tetragonal PbSn3 in P-4m2, tetragonal by r²SCAN → mass density 6.32 g cm⁻³, decomposition energy (negative if stable) 69 meV/atom, cohesive energy of the solid 3.08 eV per atom, density of states at the Fermi energy 0.09 per eV per atom
NaAlSe2 in I4/mcm by r²SCAN+rVV10 → mass density 3.82 g cm⁻³, decomposition energy (negative if stable) 11 meV/atom, cohesive energy of the solid 3.77 eV per atom
orthorhombic Cu8Cd4Sn3RuTe8Se8 in Imm2, orthorhombic by r²SCAN+rVV10 → mass density 6.07 g cm⁻³, decomposition energy (negative if stable) 93 meV/atom, cohesive energy of the solid 3.31 eV per atom
tetragonal K3VO4 in I-42m, tetragonal, ISPIN = 1 by r²SCAN → mass density 2.61 g cm⁻³, cohesive energy of the solid 4.64 eV per atom
cubic Nd3ZnN in Pm-3m, cubic by r²SCAN → mass density 6.90 g cm⁻³, decomposition energy (negative if stable) 72 meV/atom, density of states at the Fermi energy 0.67 per eV per atom
orthorhombic Sr2SnSe3F2 in Pnma, orthorhombic by r²SCAN → mass density 5.14 g cm⁻³, decomposition energy (negative if stable) -10 meV/atom, cohesive energy of the solid 4.38 eV per atom
monoclinic Bi3InS6 in P2_1/m, monoclinic by r²SCAN+rVV10 → mass density 6.12 g cm⁻³, cohesive energy of the solid 3.39 eV per atom
monoclinic CuGeSiP3 in Cm, monoclinic by r²SCAN → mass density 3.85 g cm⁻³, decomposition energy (negative if stable) 7 meV/atom, cohesive energy of the solid 3.97 eV per atom, density of states at the Fermi energy 0.04 per eV per atom
tetragonal ScCd15 in P4/mmm, tetragonal by r²SCAN → mass density 8.32 g cm⁻³, decomposition energy (negative if stable) 36 meV/atom, cohesive energy of the solid 1.28 eV per atom, density of states at the Fermi energy 0.40 per eV per atom
orthorhombic Sr2Zn3Ge in Pmm2, orthorhombic by r²SCAN+rVV10 → mass density 4.99 g cm⁻³, decomposition energy (negative if stable) 45 meV/atom, cohesive energy of the solid 2.57 eV per atom, density of states at the Fermi energy 0.48 per eV per atom
monoclinic Sb5Se5S2 in C2/m, monoclinic by r²SCAN → mass density 5.24 g cm⁻³, decomposition energy (negative if stable) 89 meV/atom, cohesive energy of the solid 2.79 eV per atom, density of states at the Fermi energy 0.17 per eV per atom
cubic Ru27Si26 in Pm-3m, cubic, ISPIN = 1 by r²SCAN → mass density 8.68 g cm⁻³, cohesive energy of the solid 6.15 eV per atom, density of states at the Fermi energy 0.175 per eV per atom